Calculated properties

DD-r²SCANH with spin-orbit coupling run on In3AsSe6 (P-1) finished: lowest direct band-to-band transition energy minus band gap in DD-r2SCANH = 0.51 eV